{"formula": "monoclinic hafnium(IV) oxide", "sg": "P2_1/c", "case": "W_Hf-Sc_Hf", "xc": "r²SCAN", "lowest energy found relative to the nearest-neighbour configuration for defects 4.54 Å apart in charge state +1 [eV]": 0.24}
{"formula": "Sc11Nb3O24", "sg": "P1", "case": "N on O's site, site 1a at 0.44 0.84 0.76", "xc": "HSE06", "(+3/+2) thermodynamic transition level above the valence band edge [eV]": 0.95, "(+3/+2) thermodynamic transition level below the conduction band edge [eV]": 3.57}
{"formula": "GeSiS3", "sg": "P21/c", "case": "Ga on Ge's site", "xc": "r²SCAN+rVV10 with HSE06 band edges", "zero-phonon energy for electron capture at a centre of charge 0 [eV]": 1.51, "Franck–Condon relaxation energy on electron trapping by the 0 charge state [eV]": 0.79, "mean phonon energy ħω for electron capture at q = 0 [meV]": 29, "lower bound on the HR factor for electron capture at charge 0": 27.5, "classical barrier for electron capture by multiphonon emission at a center of charge 0 [eV]": 0.16, "peak photon energy emitted if electron capture by the 0 charge state is radiative [eV]": 0.72}
{"formula": "monoclinic InO6Sr2Ta", "sg": "C2/m", "case": "In_Sr defect, at the defect's most favorable μ limit", "xc": "r²SCAN with HSE06 band edges", "formation energy (EF = Eg/2) [eV]": 0.98}
{"formula": "monoclinic C8H40N4O16P4 (001)", "sg": "P2_1/c", "case": "H (out of HO) termination above H, C (out of CH2O), 2 H, H (out of HN), a half-occupied layer of C, N (out of HN), 2 H, H2O (out of CH2O), O, O (out of HO) and O, from the bulk band edges", "xc": "r²SCAN+rVV10", "valence band maximum below the vacuum level [eV]": 5.77}
{"formula": "orthorhombic AlB3O7Sr (110)", "sg": "Cmme", "case": "a half-occupied layer of BO termination above O", "xc": "r²SCAN", "filled surface-state position with respect to the VB maximum [eV]": 0.65, "offset of the empty surface band minimum below the bulk CBM [eV]": 0.27, "mean in-plane tensile surface stress [N/m]": -0.7}
{"formula": "trirutile O6V2W", "case": "neutral Vac_O defect, Wyckoff 8j, x = 0.3, y = 0.3, z = 0.34, oxygen-rich growth", "xc": "r²SCAN+U", "change in net magnetisation [Bohr magnetons]": 2}
{"formula": "delafossite AgO2Rh", "sg": "R-3m", "case": "V_Rh defect", "xc": "HSE06", "(0/-1) thermodynamic transition level above the valence band edge [eV]": 1.23, "(0/-1) thermodynamic transition level below the conduction band edge [eV]": 0.88, "(-1/-2) thermodynamic transition level above the valence band edge [eV]": 1.47, "(-1/-2) thermodynamic transition level below the conduction band edge [eV]": 0.64, "(-2/-3) thermodynamic transition level above the valence band edge [eV]": 1.73, "(-2/-3) thermodynamic transition level below the conduction band edge [eV]": 0.38}